formula & case & method & remark & core-level C 1s binding energy (from the vacuum level of the adsorbate-free surface, calibrated to one measured line) [eV] \\
\hline
clean α-Al$_{2}$O$_{3}$(0001) surface & C atom (bonded to 3 H and O) of intact adsorbed SiMe3(OMe), adsorbate coverage of 0.73 per nm² & r²SCAN ΔSCF on r²SCAN+rVV10 geometries & its lab check passed, but had no case like this; at best metastable, as a reacted form is lower & 292.21 \\